Within r2SCAN+rVV10, H2O adsorbed on a full inhibitor layer of butyltrihydroxysilane (bound by Si(nBu)(OH)3 → SiC4H11O3* + ½ H2; 5.4 per nm²) on clean tungsten (110) surface (supercell area of 1.48 nm²) (remark: includes a rearrangement of the surface) is found to have a minimum interatomic distance between O of the adsorbed molecule and W of the substrate surface of 2.26 Å, a minimum interatomic distance between H of the adsorbed molecule and O of the substrate surface of 1.65 Å, a minimum interatomic distance between O of the adsorbed molecule and H of the substrate surface of 1.90 Å, a Δd_max(O–H)/d0 upon adsorption of 3 % and a total Bader charge of the adsorbed molecule of 0.01 e.